First-principles data

We ran PET-OMat-S (machine-learned potential) on the point defect P_Ge in ordered Si0.875Ge0.125 (space group Cm, #8) (1 in 4) and found that its substitution energy E_sub is 0.04 eV.